First-principles data

Rh-Ag-Cu compound Rh4AgCu [#38], keeping the Co4AgCu lattice | r2SCAN | compression modulus: 437 GPa
SrIn2S4 (strontium indium sulfide) [#97] | LDA | compression modulus: 41 GPa
EuSe2 (europium selenide) [#139] | MACE-MPA-0 (machine-learned potential) | compression modulus: 50 GPa
WMoO6 [P4/mmm] | PET-OMAD-S (machine-learned potential) | compression modulus: 226 GPa
C6H22F4N2Sn [P-1] | rVV10 | compression modulus: 14 GPa
VCoSi (vanadium cobalt silicide) [#166] | r2SCAN | compression modulus: 194 GPa
Ca-Pd-Ag compound CaPdAg [#74] | PBEsol | compression modulus: 88 GPa
KLi3S2 [R-3m] | vdW-DF-C09 | compression modulus: 34 GPa